DFT results

Task: estimate the RPBE//rev-vdW-DF2 result for the MoCl₅* + B* → MoCl₄* + BCl* step on the (321) surface of Mo (remark: this method puts whole depositions too far uphill).
Answer: reaction energy (each species adsorbed separately) -0.48 eV

Q: What does r2SCAN+rVV10//rev-vdW-DF2 give for the CH₃CNC* + O* → CH₂CNC* + OH* step on the (111) surface of Rh (remark: not checked against measurements; the slab's lower magnetic state isn't used)?
A: The reaction energy (each species adsorbed separately) is 0.10 eV.

Task: estimate the r2SCAN+rVV10//rev-vdW-DF2 result for the reaction Al(N(CH3)2)2(EtCp)* → Al(N(CH3)2)(EtCp)* + N(CH3)2* on Al/Ni-terminated NiAl(110) (remark: this method puts whole depositions too far uphill).
Answer: reaction energy (each species adsorbed separately) 0.10 eV

Task: estimate the RPBE//rev-vdW-DF2 result for the reaction PH3* → PH2* + H* on Ru(0001) (remark: not checked against measurements).
Answer: reaction energy (each species adsorbed separately) -0.95 eV

Task: estimate the ωB97M-V//r2SCAN+rVV10 result for the reaction Mo(PhEt)2 → Mo(PhEt)* + PhEt (with further changes of bonds; Mo(PhEt)2 = bis(ethylbenzene)molybdenum) on Si(100) (2×1) reconstructed surface with every dimer atom capped by one H (1.18 nm² supercell) (remark: not checked against measurements; a structure isn't fully relaxed; other bonds change too).
Answer: reaction energy (from the separated reactants to the separated products) -0.19 eV

Q: What does HSE06-D3(BJ)//r2SCAN+rVV10 give for the reaction Ru(acac)2(CO)2 → Ru(acac)2(CO)* + CO (Ru(acac)2(CO)2 = bis(acetylacetonato)dicarbonylruthenium) at a full inhibitor layer of (dimethylamino)trimethylsilane (bound by SiMe3(NMe2) + H* → SiC3H9* + C2H7N; 2.8 per nm²) on amorphous SiO₂ film surface with an areal OH density of 4.1/nm² (1.45 nm² supercell) (remark: not checked against measurements; one patch of a glass that a learned potential made; the slab has a lower form)?
A: The reaction energy (from the separated reactants to the adsorbed products) is 2.01 eV.

Task: estimate the RPBE//rev-vdW-DF2 result for the Ti(CH₃)(NH)Cl₃* + H* → Ti(NH)Cl₃* + CH₄* step on the (100) surface of TiN with mixed N/Ti termination (remark: this method puts whole depositions too far uphill).
Answer: reaction energy (each species adsorbed separately) -1.57 eV

Task: estimate the rev-vdW-DF2 result for the reaction WH2(cyclo[CCHCHCHCH])(Cp)* → WH2(Cp)* + cyclo[CCHCHCHCH]* on W(110) (remark: this method puts whole depositions too far uphill).
Answer: reaction energy (each species adsorbed separately) 0.23 eV

Task: estimate the optB88-vdW//rev-vdW-DF2 result for AlHCl* → AlCl* + H* on Ni(111) (remark: this method puts whole depositions too far uphill).
Answer: reaction energy (each species adsorbed separately) -0.81 eV

Q: What does optB88-vdW//rev-vdW-DF2 give for the reaction PO* → O* + P* on Si-terminated CoSi2(111) (remark: not checked against measurements)?
A: The reaction energy (each species adsorbed separately) is 0.42 eV.

Task: estimate the optB88-vdW//rev-vdW-DF2 result for the reaction Cu(CH3NC(CH3)NCH2)* → Cu* + CH3NC(CH3)NCH2* on Al-terminated θ-CuAl2(001) (remark: this method puts whole depositions too far uphill; the surface itself rearranges).
Answer: reaction energy (each species adsorbed separately) -0.34 eV

Task: estimate the rev-vdW-DF2 result for the reaction chain-C6* → 2 CCC* on Si-terminated PtSi(011) (axes b < a < c) (chain-C6: a chain of bare carbon atoms) (remark: not checked against measurements; the surface itself rearranges).
Answer: reaction energy (each species adsorbed separately) 1.21 eV

Task: estimate the rev-vdW-DF2 result for SiClI* → SiCl* + I* on the Si-terminated (101̄1) surface of hexagonal MoSi₂ (remark: not checked against measurements; the surface itself rearranges).
Answer: reaction energy (each species adsorbed separately) -0.56 eV